Calculated properties

amorphous InGaZnO_x (In/Ga/Zn molar ratio 5/1/6), O atom (bonded to 1 In, 1 Ga and 1 Zn; 2.89 Å from the defect) (the higher in coupling of 2 such) at an O vacancy (charge 0; the missing O was bonded to 4 Zn; nearest metals Zn at 1.6 Å, Zn at 1.6 Å, Zn at 1.7 Å, Zn at 2.1 Å and Ga at 3.5 Å); LAK on r²SCAN geometries (remark: such values missed their lab check; a learned potential made the glass); quadrupole coupling C_Q of ¹⁷O: 4.67 MHz
amorphous In-Ga-Zn oxide (In:Ga:Zn = 1:4:1), O atom (bonded to 2 Ga at 1.82 to 1.85 Å), defect-free, quenched sample 6; LAK on r²SCAN geometries (remark: such values missed their lab check; a learned potential made the glass; the sign means little, as η is near 1); quadrupole coupling C_Q of ¹⁷O: -4.43 MHz
amorphous InGaZnO_x (In/Ga/Zn molar ratio 5/1/3), O atom (bonded to 1 Ga and 3 Zn; 2.02 Å from the defect) at an O vacancy (charge +2; the missing O was bonded to 2 In and 2 Zn; nearest metals Zn at 1.8 Å, Zn at 2.0 Å, In at 2.4 Å, In at 2.4 Å and Ga at 3.1 Å); HSE06 on r²SCAN geometries (remark: such values missed their lab check; a learned potential made the glass; includes a lasting rearrangement of the glass); quadrupole coupling C_Q of ¹⁷O: -2.86 MHz
amorphous In-Zn oxide (In:Zn = 1:5), O atom (bonded to 4 Zn; 3.05 Å from the defect) at an O vacancy (charge 0; the missing O was bonded to 4 Zn; nearest metals Zn at 1.6 Å, Zn at 1.8 Å, Zn at 1.8 Å, Zn at 2.2 Å and Zn at 2.7 Å); LAK on r²SCAN geometries (remark: such values missed their lab check; a learned potential made the glass; it may ionize in a larger cell; the sign means little, as η is near 1); quadrupole coupling C_Q of ¹⁷O: 2.41 MHz
glassy In2O3, O atom (bonded to 3 In; 3.00 Å from the defect) at an O vacancy holding two H (charge 0; as two H on metals; the missing O was bonded to 4 In; nearest metals In at 2.1 Å, In at 2.2 Å, In at 2.4 Å, In at 2.9 Å and In at 3.9 Å); HSE06 on r²SCAN geometries (remark: such values missed their lab check; a learned potential made the glass); quadrupole coupling C_Q of ¹⁷O: 4.16 MHz
amorphous InGaZnO_x (In/Ga/Zn molar ratio 3/2/1), O atom (bonded to 1 In and 2 Ga at 1.81 to 2.10 Å), defect-free, quenched sample 3; r²SCAN with semicore states (remark: such values missed their lab check; a learned potential made the glass); quadrupole coupling C_Q of ¹⁷O: 5.50 MHz
amorphous In-Ga-Zn oxide (In:Ga:Zn = 10:1:1), O atom (bonded to 3 In; 2.90 Å from the defect) at an O vacancy holding one H (charge -1; as H on metal; the missing O was bonded to 4 In; nearest metals In at 2.0 Å, In at 2.4 Å, Zn at 2.6 Å, In at 2.8 Å and In at 2.8 Å); r²SCAN (remark: such values missed their lab check; a learned potential made the glass; it may ionize in a larger cell; metals trap two of the electrons, and in HSE06 such forms are almost never as stable as charge +1; includes a lasting rearrangement of the glass); quadrupole coupling C_Q of ¹⁷O: 4.80 MHz; field-gradient asymmetry η: 0.05
amorphous Ga-Zn oxide (Ga:Zn = 1:2), O atom (bonded to 1 Ga and 3 Zn at 1.90 to 2.12 Å), defect-free, quenched sample 5; LAK on r²SCAN geometries (remark: such values missed their lab check; a learned potential made the glass; the sign means little, as η is near 1); quadrupole coupling C_Q of ¹⁷O: -3.11 MHz
amorphous InGaZnO_x (In/Ga/Zn molar ratio 1/2/1), O atom (bonded to 1 In, 1 Ga and 1 Zn at 1.82 to 2.14 Å), defect-free, quenched sample 5; r²SCAN with semicore states (remark: such values missed their lab check; a learned potential made the glass); quadrupole coupling C_Q of ¹⁷O: 4.75 MHz
amorphous oxide of In and Zn in the atomic ratio 1:2, O atom (bonded to 3 In and 1 Zn; 3.23 Å from the defect) at interstitial H (charge +1; as a hydroxyl; nearest metals Zn at 2.2 Å, Zn at 2.5 Å, In at 2.6 Å, In at 2.6 Å and In at 2.8 Å); HSE06 on r²SCAN geometries (remark: such values missed their lab check; a learned potential made the glass); quadrupole coupling C_Q of ¹⁷O: -2.09 MHz
amorphous oxide of In and Zn in the atomic ratio 5:1, O atom (bonded to 3 In and 1 Zn; 3.84 Å from the defect) at interstitial H (charge -1; as a hydroxyl; nearest metals In at 2.6 Å, In at 2.7 Å, In at 2.7 Å, In at 3.0 Å and In at 3.1 Å); HSE06 on r²SCAN geometries (remark: such values missed their lab check; a learned potential made the glass; it may ionize in a larger cell; metals trap two of the electrons, and in HSE06 such forms are almost never as stable as charge +1; includes a lasting rearrangement of the glass); quadrupole coupling C_Q of ¹⁷O: -2.65 MHz
amorphous In-Ga oxide (In:Ga = 2:1), O atom (bonded to 1 In and 2 Ga at 1.84 to 2.13 Å), defect-free, quenched sample 6; r²SCAN with semicore states (remark: such values missed their lab check; a learned potential made the glass); quadrupole coupling C_Q of ¹⁷O: 5.87 MHz
amorphous oxide of In and Zn in the atomic ratio 1:1, O atom (bonded to 3 In at 2.05 to 2.21 Å), defect-free, quenched sample 7; LAK on r²SCAN geometries (remark: such values missed their lab check; a learned potential made the glass); quadrupole coupling C_Q of ¹⁷O: 4.91 MHz
amorphous InGaZnO_x (In/Ga/Zn molar ratio 2/3/1), O atom (bonded to 1 In and 2 Zn; 3.09 Å from the defect) at an O vacancy (charge +2; the missing O was bonded to 2 In and 2 Ga; nearest metals Ga at 2.4 Å, In at 2.5 Å, Ga at 2.6 Å, In at 2.9 Å and In at 3.6 Å); r²SCAN (remark: such values missed their lab check; a learned potential made the glass); quadrupole coupling C_Q of ¹⁷O: -4.95 MHz; field-gradient asymmetry η: 0.66
amorphous InGaZnO_x (In/Ga/Zn molar ratio 2/1/3), O atom (bonded to 2 In and 2 Zn; 3.61 Å from the defect) at interstitial H (charge -1; as a hydroxyl; nearest metals Zn at 2.6 Å, Zn at 2.6 Å, In at 2.6 Å, In at 2.8 Å and In at 2.8 Å); HSE06 on r²SCAN geometries (remark: such values missed their lab check; a learned potential made the glass; it may ionize in a larger cell; metals trap two of the electrons, and in HSE06 such forms are almost never as stable as charge +1; includes a lasting rearrangement of the glass); quadrupole coupling C_Q of ¹⁷O: -3.03 MHz
amorphous oxide of In and Ga in the atomic ratio 1:2, O atom (bonded to 3 In; 3.63 Å from the defect) at interstitial H (charge -1; as a hydroxyl; nearest metals Ga at 2.5 Å, In at 2.7 Å, Ga at 3.1 Å, In at 3.2 Å and Ga at 3.2 Å); r²SCAN (remark: such values missed their lab check; a learned potential made the glass; the structure isn't a minimum in HSE06; metals trap two of the electrons, and in HSE06 such forms are almost never as stable as charge +1; includes a lasting rearrangement of the glass); quadrupole coupling C_Q of ¹⁷O: 4.58 MHz; field-gradient asymmetry η: 0.60
amorphous In-Ga oxide (In:Ga = 1:1), O atom (bonded to 3 Ga; 3.28 Å from the defect) at interstitial H (charge -1; as a hydroxyl; nearest metals Ga at 2.4 Å, In at 2.5 Å, In at 2.6 Å, Ga at 3.1 Å and In at 3.2 Å); LAK on r²SCAN geometries (remark: such values missed their lab check; a learned potential made the glass; metals trap two of the electrons, and in HSE06 such forms are almost never as stable as charge +1; includes a lasting rearrangement of the glass); quadrupole coupling C_Q of ¹⁷O: 4.49 MHz
amorphous InGaZnO_x (In/Ga/Zn molar ratio 4/1/1), O atom (bonded to 2 In, 1 Ga and 1 Zn; 3.01 Å from the defect) at interstitial H (charge -1; as a hydroxyl; nearest metals Ga at 2.5 Å, Ga at 2.5 Å, In at 2.6 Å, In at 2.7 Å and In at 2.8 Å); LAK on r²SCAN geometries (remark: such values missed their lab check; a learned potential made the glass; the structure isn't a minimum in HSE06; metals trap two of the electrons, and in HSE06 such forms are almost never as stable as charge +1); quadrupole coupling C_Q of ¹⁷O: -0.88 MHz
amorphous In-Ga-Zn oxide (In:Ga:Zn = 1:3:2), O atom (bonded to 2 Ga and 1 Zn; 3.16 Å from the defect) at an O vacancy (charge +2; the missing O was bonded to 2 Ga and 1 Zn; nearest metals Ga at 1.9 Å, Zn at 2.6 Å, Ga at 2.6 Å, Ga at 3.3 Å and Zn at 3.4 Å); HSE06 on r²SCAN geometries (remark: such values missed their lab check; a learned potential made the glass); quadrupole coupling C_Q of ¹⁷O: -4.65 MHz
amorphous oxide of In and Zn in the atomic ratio 2:1, O atom (bonded to 1 In and 3 Zn at 1.99 to 2.15 Å), defect-free, quenched sample 5; LAK on r²SCAN geometries (remark: such values missed their lab check; a learned potential made the glass); quadrupole coupling C_Q of ¹⁷O: -2.99 MHz
amorphous InGaZnO_x (In/Ga/Zn molar ratio 3/1/1), O atom (bonded to 1 In, 1 Ga and 1 Zn; 3.93 Å from the defect) at interstitial H (charge -1; as a hydroxyl; nearest metals Ga at 2.4 Å, Zn at 2.5 Å, In at 2.6 Å, In at 2.8 Å and In at 2.9 Å); LAK on r²SCAN geometries (remark: such values missed their lab check; a learned potential made the glass; it may ionize in a larger cell; metals trap two of the electrons, and in HSE06 such forms are almost never as stable as charge +1; includes a lasting rearrangement of the glass); quadrupole coupling C_Q of ¹⁷O: -3.60 MHz
amorphous oxide of Ga and Zn in the atomic ratio 2:1, O atom (bonded to 2 Ga and 1 Zn; 2.94 Å from the defect) at an O vacancy holding two H (charge +2; as one H on metal and a hydroxyl; the missing O was bonded to 2 Ga and 1 Zn; nearest metals Ga at 1.8 Å, Ga at 1.9 Å, Zn at 3.2 Å, Ga at 3.4 Å and Ga at 3.5 Å); LAK on r²SCAN geometries (remark: such values missed their lab check; a learned potential made the glass); quadrupole coupling C_Q of ¹⁷O: 5.14 MHz
amorphous Ga-Zn oxide (Ga:Zn = 1:5), O atom (bonded to 1 Ga and 2 Zn; 3.12 Å from the defect) at an O vacancy (charge +2; the missing O was bonded to 1 Ga and 3 Zn; nearest metals Ga at 2.0 Å, Zn at 2.1 Å, Zn at 2.6 Å, Zn at 2.7 Å and Ga at 3.2 Å); LAK on r²SCAN geometries (remark: such values missed their lab check; a learned potential made the glass; the sign means little, as η is near 1); quadrupole coupling C_Q of ¹⁷O: 2.51 MHz
amorphous oxide of In and Ga in the atomic ratio 3:1, O atom (bonded to 3 In; to 3 In and 1 Ga without the defect; 2.35 Å from the defect) at an O vacancy (charge +2; the missing O was bonded to 4 In; nearest metals In at 2.1 Å, In at 2.2 Å, In at 2.4 Å, In at 2.6 Å and In at 3.5 Å); LAK on r²SCAN geometries (remark: such values missed their lab check; a learned potential made the glass; the structure isn't a minimum in HSE06); quadrupole coupling C_Q of ¹⁷O: 3.46 MHz
amorphous InGaZnO_x (In/Ga/Zn molar ratio 2/1/1), O atom (bonded to 1 In and 2 Ga; 3.51 Å from the defect) at an O vacancy with one H 2.6 Å away (charge -1; as H on metal; the missing O was bonded to 1 In, 1 Ga and 2 Zn; the metals nearest to the vacant site are Ga at 1.6 Å, In at 1.7 Å, Zn at 2.2 Å, Zn at 2.3 Å and Zn at 3.6 Å); r²SCAN (remark: such values missed their lab check; a learned potential made the glass; metals trap two of the electrons, and in HSE06 such forms are almost never as stable as charge +1); quadrupole coupling C_Q of ¹⁷O: 4.30 MHz; field-gradient asymmetry η: 0.76
underdense amorphous InGaZnO4 of density 5.24 g/cm³, O atom (bonded to 1 In, 1 Ga and 1 Zn; to 2 In, 1 Ga and 1 Zn without the defect; 2.91 Å from the defect) at interstitial H (charge +1; as a hydroxyl; nearest metals Ga at 2.4 Å, In at 2.6 Å, Zn at 2.7 Å, Ga at 2.9 Å and Zn at 3.4 Å); r²SCAN (remark: such values missed their lab check; a learned potential made the glass); quadrupole coupling C_Q of ¹⁷O: 4.11 MHz; field-gradient asymmetry η: 0.09
amorphous In-Ga-Zn oxide (In:Ga:Zn = 2:1:2), O atom (bonded to 2 In and 1 Zn at 1.97 to 2.09 Å), defect-free, quenched sample 6; LAK on r²SCAN geometries (remark: such values missed their lab check; a learned potential made the glass); quadrupole coupling C_Q of ¹⁷O: 4.03 MHz
amorphous oxide of Ga and Zn in the atomic ratio 1:1, O atom (bonded to 2 Ga and 1 Zn; 3.64 Å from the defect) at an O vacancy (charge 0; the missing O was bonded to 2 Ga and 1 Zn; nearest metals Ga at 1.5 Å, Ga at 1.6 Å, Zn at 2.3 Å, Zn at 3.3 Å and Ga at 3.6 Å); r²SCAN (remark: such values missed their lab check; a learned potential made the glass); quadrupole coupling C_Q of ¹⁷O: -4.83 MHz; field-gradient asymmetry η: 0.57
amorphous oxide of Ga and Zn in the atomic ratio 5:1, O atom (bonded to 2 Ga and 2 Zn; 2.85 Å from the defect) at an O vacancy with one H 2.9 Å away (charge -1; as H on metal; the missing O was bonded to 3 Ga; the metals nearest to the vacant site are Ga at 1.5 Å, Ga at 1.6 Å, Ga at 2.1 Å, Ga at 3.1 Å and Ga at 3.5 Å); r²SCAN (remark: such values missed their lab check; a learned potential made the glass; metals trap two of the electrons); quadrupole coupling C_Q of ¹⁷O: 2.93 MHz; field-gradient asymmetry η: 0.85
amorphous In-Ga oxide (In:Ga = 1:5), O atom (bonded to 1 In and 2 Ga; 3.19 Å from the defect) at an O vacancy holding one H (charge -1; as H on metal; the missing O was bonded to 1 In and 2 Ga; nearest metals Ga at 1.6 Å, In at 1.7 Å, Ga at 2.2 Å, Ga at 3.3 Å and In at 3.4 Å); LAK on r²SCAN geometries (remark: such values missed their lab check; a learned potential made the glass; metals trap two of the electrons, and in HSE06 such forms are almost never as stable as charge +1; includes a lasting rearrangement of the glass; the sign means little, as η is near 1); quadrupole coupling C_Q of ¹⁷O: -5.54 MHz
amorphous InGaZnO_x (In/Ga/Zn molar ratio 1/3/6), O atom (bonded to 1 In and 2 Ga; 3.62 Å from the defect) at an O vacancy (charge +2; the missing O was bonded to 1 Ga and 3 Zn; nearest metals Zn at 2.0 Å, Zn at 2.5 Å, Zn at 2.8 Å, Zn at 2.8 Å and Ga at 3.0 Å); HSE06 on r²SCAN geometries (remark: such values missed their lab check; a learned potential made the glass; includes a lasting rearrangement of the glass); quadrupole coupling C_Q of ¹⁷O: 5.36 MHz